NbMnCoTl in F-43m | HSE06 (remark: not the ground state) | largest on-site spin moment: 3.659 μ_B